Computed values

InZn5La12 (Immm, orthorhombic) was studied in r²SCAN, where its (ρλ)_max (worst transport axis) equals 43.2 ×10⁻¹⁶ Ω m².